Simulation summary

When a random O atom in low-density amorphous InGaZnO4 (4.75 g/cm³) (no defects) is calculated with LAK with a full core hole on r2SCAN geometries (remark: such values missed their lab check; a learned potential made the glass), the centroid of the O K-edge absorption (over 528 to 548 eV, with 1 eV broadening, calibrated to ZnO's measured peak, mean over 64 sites) is 538.47 eV, the centroid of the O K-edge absorption (over 528 to 548 eV, with 1 eV broadening, calibrated to ZnO's measured peak, lowest of 64 sites) is 537.98 eV, the centroid of the O K-edge absorption (over 528 to 548 eV, with 1 eV broadening, calibrated to ZnO's measured peak, highest of 64 sites) is 539.13 eV, the scatter (1σ) of the centroid of the O K-edge absorption (over 64 sites) is 0.21 eV, the centroid of the O K-edge absorption (over 528 to 548 eV, with 1 eV broadening, calibrated to ZnO's measured peak, mean over the 7 sites where it's bonded to 2 Ga and 1 Zn) is 538.55 eV and the centroid of the O K-edge absorption (over 528 to 548 eV, with 1 eV broadening, calibrated to ZnO's measured peak, mean over the 9 sites where it's bonded to 2 In and 1 Ga) is 538.43 eV.
We ran RPBE on Ag at the Σ9 (114)[1-10] symmetric tilt boundary in face-centred cubic Cu (0.92 solute atoms/nm²) (remark: the same calculation in r2SCAN missed its lab check; a lower structure may exist) and found that its segregation energy from its most stable site in bulk Cu (negative if bound) (most stable site) is -0.41 eV.
When the gas-phase ligand exchange Ru(acac)2(CO)2 + BH3 → RuH(acac)(CO)2 + BH2OC(CH3)(CHC(CH3)(O)) (acac: acetylacetonate) is calculated with r2SCAN-D4//ωB97X-D3(BJ) (remark: not checked against measurements), the reaction enthalpy at 298 K is -111.9 kJ/mol.
We ran RPBE//rev-vdW-DF2 on the cleavage of CH3C(CH3)N* into CH3C(CH2)N* and H* on the Al/Cu-terminated (101) surface of θ-phase CuAl2 and found that its activation barrier from the adsorbed reactant is 1.21 eV.
We ran RPBE//rev-vdW-DF2 on the reaction Rh(C2H4)2(acac)* → Rh(C2H4)(acac)* + C2H4* on Rh(211) precovered with 4.5 Si per nm² (1.78 nm² cell, acac: acetylacetonate) (remark: it binds differently on the clean surface) and found that its energy of the transition state less that on the clean surface, both relative to the gas is 0.64 eV.
We ran HSE06 on r2SCAN geometries on a Ga atom (bonded to 4 O; 2.06 Å from the defect) at an O vacancy holding one H (charge +1; as H on metal; the missing O was bonded to 1 In and 2 Ga; nearest metals Ga at 1.9 Å, Ga at 2.1 Å, In at 2.2 Å, Ga at 3.6 Å and Ga at 3.6 Å) in a-InGaO (In:Ga = 1:5) (remark: such values missed their lab check; a learned potential made the glass; the sign means little, as η is near 1) and found that its quadrupole coupling C_Q of ⁷¹Ga is -24.4 MHz.
When a complex of Sn at the In position and C at the P position in InP (charge 0, C3v symmetry, local vibrational mode: the highest of 2, mainly a stretch of Sn-C) is calculated with RPBE at r2SCAN's lattice, the harmonic wavenumber (64-site cell, one k-point) is 522 cm-1.
When the reaction of [Cu(H2O)6]²⁺ with C6H8N3O2⁻ in water to give [Cu(C6H8N3O2)(H2O)4]⁺ and 2 H2O (ligand, in any protonation state: L-histidinate) is calculated with LC-ωPBE-D3(BJ)/SMD//B3LYP-D4 with no outer waters (remark: the same calculation in ωB97M-V/SMD missed its lab check; the method's mean absolute error on like measurements is 10.4 log units), the log10 of the binding constant at 25 °C is 25.1.
We ran DFT-HSE06 on a complex of S at the As position and a Ga antisite on the As site in GaAs (charge 0, spin 1/2, about C1 symmetry, nucleus: Ga with 1 Ga at 2.37 Å and 3 As at 2.46 to 2.47 Å, 2.37 Å from the atom with the most spin) (remark: sensitive to the k-mesh) and found that its net spin on the atom (in its Voronoi cell) is 0.002 electrons, its net s spin on the atom (in its PAW sphere) is -0.004 electrons, its net p spin on the atom (in its PAW sphere) is -0.004 electrons and its net d spin on the atom (in its PAW sphere) is 0.005 electrons.
We ran rev-vdW-DF2 with HSE06 band edges on As at the Mg position in MgZn3Se4 (space group P-43m) (ordered compound, μi set to the pure elements) (remark: not checked against measurements) and found that its formation energy with Fermi level in mid gap is 3.41 eV and its most stable charge with Fermi level in mid gap is 1 e.
When the etch step (*N)3SiF + CH3F(g) → (*N)2SiF2 + *N(CH3) (CH3F breaking the Si-N back bond) on amorphous Si3N4 terminated with 4.3 F atoms and 4.3 NH groups per nm² (reacting Si: initial d(Si-F) = 1.58 Å, d(Si-N) = 1.73, 1.77, 1.80 Å, 1.80 Å bond broken, 1.16 nm² supercell) is calculated with rev-vdW-DF2//r2SCAN+rVV10 (remark: r2SCAN+rVV10 missed its lab check on barriers; a lower path may exist; a structure isn't fully relaxed; its edge-sharing tetrahedra may be unusually reactive; one patch of a glass that a learned potential made; one site of one small amorphous model; the surface is metastable, as it has a lower form), the activation barrier (from the adsorbed state) is 2.25 eV, the transition-state energy (relative to the separated reactants) is 1.88 eV, the reverse barrier is 2.89 eV and the overall barrier (largest rise from any state to a later one) is 2.25 eV.
We ran rev-vdW-DF2 on the net deposition reaction MoF5 (g) + 13⁄4 SiH2I2 (g) -> MoSi2 (s) + 5⁄4 SiF4 (g) + 13⁄2 HI (g) (remark: this method missed its lab check, putting depositions too far uphill) and found that its electronic reaction energy is -3.29 eV, its reaction free energy with each gas at 1 bar (200 °C) is -5.12 eV, its reaction free energy with each gas at 1 bar (300 °C) is -5.45 eV and its reaction free energy with each gas at 1 bar (400 °C) is -5.78 eV.
We ran r2SCAN+rVV10 on r2SCAN geometries on the recoil ejection of Al from the surface of adsorbate-free AlN(10-10) (recoil of an Al lying 0.21 Å below the topmost atom (3 Al-N bonds to the surface) at 25° to the outward normal, random open azimuth, 0.93 nm² supercell at 0 K) (remark: not checked against measurements) and found that its frozen-atom removal energy (to take neutral Al far away with every atom frozen) is 11.90 eV.
We ran RPBE//rev-vdW-DF2 on the reaction Al(C2H5)* + H* → Al* + C2H6* on Al/Cu-terminated η2-CuAl(001) (axes b < c < a) (remark: a lower minimum lies just before the saddle) and found that its activation barrier from the separately adsorbed reactants is 1.34 eV.
We ran DFT-HSE06 on a complex of H at an interstitial site and a vacancy in cubic diamond (C) (overall spin moment 0 μB when the defect charge is +1, 1 μB when it is 0) (remark: may be a broken-symmetry spin state; such energies were too low in their lab check) and found that its vertical emission energy if radiative (electron capture at charge +1) is 4.60 eV, its vertical photoionization energy (electron release from charge 0) is 4.87 eV, its vertical emission energy if radiative (hole capture at charge 0) is 0.43 eV and its vertical photoionization energy (hole release from charge +1) is 0.70 eV.
When an O vacancy with added H near the interface of amorphous ZrO2 on amorphous Al2O3 (1.9 Å into the amorphous Al2O3 from interface 1) is calculated with DFT-r2SCAN (remark: one site in one model; the passivant doesn't stay bonded at the defect; this method missed its lab check), the O-H bond length (charge state +3) is 1.009 Å, the harmonic O-H stretch wavenumber (charge state +3) is 2897 cm-1, the anharmonic O-H stretch wavenumber (charge state +3) is 2492 cm-1, the harmonic O-D stretch wavenumber (charge state +3) is 2109 cm-1 and the anharmonic O-D stretch wavenumber (charge state +3) is 1899 cm-1.
When gaseous Pt(vtms)(CO)2⁺ (doublet, cation of: dicarbonyl(vinyltrimethylsilane)platinum) is calculated with ωB97X-D3(BJ), the Hirshfeld spin population on each carbonyl ligand is 0.09.
When a Zn atom (in C2H5Zn; bonded to C, and to 2 O of the surface) of the adsorbed product of the step O-H* + ZnEt2 → O-ZnEt* + C2H6 on hydroxylated wurtzite ZnO(10-10), with 3.0 terminal OH, 3.0 bridging OH and 3.0 H2O per nm² (coverage 0.75 per nm²) is calculated with HSE06 ΔSCF on r2SCAN+rVV10 geometries (remark: not checked against measurements; the product may have lower forms), the core-level Zn 2p3/2 binding-energy shift (relative to Zn bonded to 2 C in gaseous ZnEt2) is -1.59 eV.
We ran LAK on r2SCAN geometries on an O atom (bonded to 2 In and 1 Zn; 3.59 Å from the defect) at an O vacancy holding two H (charge +2; as one H on metal and a hydroxyl; the missing O was bonded to 2 In and 2 Zn; nearest metals In at 1.9 Å, Zn at 2.1 Å, Zn at 2.2 Å, In at 2.6 Å and Zn at 3.7 Å) in amorphous indium gallium zinc oxide with an atomic ratio of In:Ga:Zn = 5:1:3 (remark: such values missed their lab check; a learned potential made the glass) and found that its quadrupole coupling C_Q of ¹⁷O is 4.34 MHz.
We ran PW6B95-D3(BJ)//ωB97X-D3(BJ) on the gas-phase addition MoOCl3 + BCl3 → Mo(BCl2O)Cl4 (remark: not checked against measurements) and found that its transition-state enthalpy at 298 K (relative to the separated reactants, doublet path, step 1 of 2) is -0.8 kJ/mol.
We ran DFT-PBEsol on rock salt GaN with Be on 4.17% of the cation sites and Ti on 4.17% of the cation sites (stress-free, one quasi-random Ga44Be2Ti2N48 cell) (remark: the same calculation in r2SCAN+rVV10 missed its lab check) and found that its energy relative to the wurtzite phase is 790.6 meV per formula unit.
When an O atom (bonded to 3 In and 1 Zn; 3.61 Å from the defect) at an O vacancy holding two H (charge 0; as two H on metals; the missing O was bonded to 1 In and 2 Zn; nearest metals Zn at 2.0 Å, In at 2.1 Å, Zn at 2.3 Å, In at 3.4 Å and In at 3.4 Å) in a-InZnO (In:Zn = 2:1) is calculated with DFT-r2SCAN (remark: such values missed their lab check; a learned potential made the glass; the sign means little, as η is near 1), the quadrupole coupling C_Q of ¹⁷O is 0.40 MHz and the field-gradient asymmetry η is 0.92.
We ran HSE06 on r2SCAN+rVV10 geometries on a H-MoTe2 monolayer on a polar monolayer of CuBiP2S6 (√3×√3 on 1×1 cells, rotated by 30°, the polar layer strained to fit, the polar layer's dipole away from H-MoTe2, which lies on its side without the Cu) (remark: not checked against measurements) and found that its valence band maximum relative to the vacuum above (at Γ in the supercell's folded zone) is -5.217 eV, its share of the valence band maximum on layer 1 from the bottom is 0.00 %, its share of the valence band maximum on layer 2 from the bottom is 100 %, its conduction band minimum relative to the vacuum above (at K in the supercell's folded zone) is -3.803 eV, its share of the conduction band minimum on layer 1 from the bottom is 90 % and its share of the conduction band minimum on layer 2 from the bottom is 10 %.
We ran harmonic transition-state theory on optB88-vdW//rev-vdW-DF2 on the reaction Co(Me-amd)2* → Co(CH3NC(CH2)NCH3)(Me-amd)* + H* on Si-terminated CoSi2(111) precovered with 8.1 Cl per nm² (1.49 nm² cell, Me-amd: N,N'-dimethylacetamidinate) (remark: the same calculation in rev-vdW-DF2 missed its lab check on clean surfaces' barriers; the surface itself rearranges; may be too fast, as any rise to the separated fragments isn't counted) and found that its log10 of the reaction probability per collision from the gas (300 °C, if the layer doesn't block it) is -11.8.